Calculated properties

With HSEsol, we obtain for CoAgSn4 (P4/mmm, #123) a calculated band gap of 0.00 eV.